formula & space group & theory & result \\
\hline
AgCuZnGeTe$_{4}$ & I$\bar{4}$ & r2SCAN+rVV10 & DOS at E$_{F}$ with SOC 0.05 per eV per atom \\
Sr2InGaO5 & Cmc21 & DFT-r2SCAN & enthalpy of formation -2.48 eV per atom \\